Relaxed structures from a DFT study of interstitial Li in HfZrO4 (P-1)

They can include metastable forms and reference structures, such as a clean host or a free molecule. Learned potentials proposed many of the starting structures, and made any amorphous part.

A periodic cell (Hf12LiO48Zr12, charge +1), relaxed in r2SCAN:
73
Lattice="-6.0065 5.1987 -5.2178 -6.0416 -5.2094 -5.2139 -3.3502 0.0228 10.493" pbc="T T T"
O -8.557 -0.923 -7.055
Zr -10.256 0.222 -6.737
Hf -7.385 -2.415 -6.322
Hf -7.317 2.831 -6.235
O -9.048 1.723 -6.018
O -10.916 -1.28 -5.336
O -6.307 -3.939 -5.126
O -11.389 1.279 -5.103
O -6.262 1.271 -5.103
O -8.127 -1.748 -4.43
O -8.108 3.471 -4.397
Hf -9.846 -2.824 -4.13
Hf -9.832 2.387 -4.129
Zr -12.036 -0.218 -3.69
Zr -6.949 -0.225 -3.704
O -8.667 0.878 -3.413
O -10.47 -1.36 -2.714
O -5.363 -1.364 -2.742
O -5.314 3.842 -2.729
O -5.837 -3.854 -2.509
O -5.824 1.347 -2.498
O -10.966 1.359 -2.466
O -12.777 -0.878 -1.772
O -7.661 -0.874 -1.785
O -2.524 -0.939 -1.838
O -7.628 4.325 -1.779
Zr -14.496 0.225 -1.491
Zr -9.379 0.23 -1.494
Zr -4.241 0.202 -1.529
Hf -6.48 -2.385 -1.087
Hf -6.439 2.817 -1.095
O -8.192 -3.467 -0.792
O -3.047 1.709 -0.81
O -8.193 1.753 -0.793
O -10.042 -1.278 -0.102
O -4.905 -1.283 -0.12
O -5.377 1.28 0.113
O -10.554 1.318 0.214
O -12.368 -1.763 0.822
O -7.223 -1.735 0.811
O -7.18 3.469 0.81
Hf -8.923 -2.823 1.098
Hf -8.869 2.411 1.096
Zr -11.156 -0.33 1.531
Zr -6.034 -0.213 1.52
Zr -0.901 -0.214 1.532
O -7.772 -4.33 1.81
O -12.867 0.93 1.824
O -7.782 0.875 1.813
O -2.628 0.886 1.803
Li -11.547 2.185 1.777
O -9.579 -1.364 2.517
O -4.462 -1.35 2.497
O -9.571 3.851 2.515
O -10.088 -3.848 2.749
O -4.946 1.356 2.729
O -10.12 1.394 2.771
O -6.771 -0.859 3.446
Zr -8.499 0.24 3.729
Zr -3.351 0.227 3.71
Hf -5.602 -2.362 4.124
Hf -5.574 2.81 4.128
O -7.33 -3.439 4.437
O -7.307 1.749 4.436
O -9.166 -1.265 5.133
O -4.038 -1.265 5.122
O -9.112 3.954 5.168
O -4.474 1.302 5.343
O -6.364 -1.721 6.054
Hf -8.146 -2.788 6.314
Hf -8.049 2.389 6.356
Zr -5.123 -0.161 6.76
O -6.864 0.892 7.051

A periodic cell (Hf12LiO48Zr12, charge +1), relaxed in r2SCAN with forces of up to 0.12 eV/Å left:
73
Lattice="-6.0065 5.1987 -5.2178 -6.0416 -5.2094 -5.2139 -3.3502 0.0228 10.493" pbc="T T T"
O -8.508 -0.831 -6.972
Zr -10.269 0.227 -6.718
Hf -7.39 -2.371 -6.269
Hf -7.356 2.831 -6.285
O -9.079 1.774 -6.038
O -10.933 -1.256 -5.298
O -6.323 -3.903 -5.13
O -11.395 1.292 -5.077
O -6.258 1.308 -5.086
O -8.128 -1.729 -4.38
O -8.079 3.467 -4.404
Hf -9.856 -2.8 -4.103
Hf -9.828 2.41 -4.113
Zr -6.933 -0.202 -3.675
Zr -12.058 -0.194 -3.648
O -8.665 0.896 -3.404
O -10.498 -1.339 -2.673
O -5.347 -1.343 -2.698
O -5.315 3.863 -2.708
O -5.835 -3.832 -2.492
O -10.972 1.371 -2.456
O -5.834 1.377 -2.47
O -7.65 -0.85 -1.761
O -2.494 -0.836 -1.783
O -7.63 4.348 -1.768
O -12.813 -0.813 -1.678
Zr -9.372 0.248 -1.481
Zr -4.248 0.235 -1.492
Hf -6.477 -2.37 -1.064
Hf -6.457 2.839 -1.057
O -8.209 -3.437 -0.797
O -8.187 1.772 -0.767
O -3.075 1.781 -0.801
O -10.028 -1.254 -0.051
O -4.902 -1.26 -0.091
O -5.382 1.298 0.141
Li -13.152 -0.182 0.216
O -10.507 1.284 0.173
O -7.227 -1.721 0.829
O -12.337 -1.692 0.885
O -7.209 3.49 0.856
Hf -8.957 -2.776 1.08
Hf -8.92 2.414 1.117
Zr -6.035 -0.203 1.547
Zr -0.913 -0.195 1.536
Zr -11.032 -0.187 1.662
O -7.806 -4.296 1.802
O -12.902 0.84 1.797
O -7.773 0.89 1.844
O -2.647 0.886 1.799
O -4.453 -1.343 2.519
O -9.587 3.88 2.519
O -9.532 -1.344 2.583
O -10.166 -3.778 2.713
O -4.95 1.381 2.749
O -10.054 1.391 2.799
O -6.754 -0.869 3.484
Zr -8.66 -4.918 3.608
Zr -3.367 0.235 3.721
Zr -8.452 0.255 3.785
Hf -5.606 -2.393 4.179
Hf -5.563 2.839 4.169
O -7.327 -3.531 4.495
O -7.279 1.781 4.482
O -4.042 -1.269 5.134
O -9.147 -1.242 5.189
O -9.065 4.012 5.166
O -4.493 1.301 5.343
O -6.365 -1.742 6.076
Hf -8.093 -2.774 6.368
Hf -8.05 2.406 6.389
Zr -5.19 -0.201 6.743
O -6.902 0.886 7.053
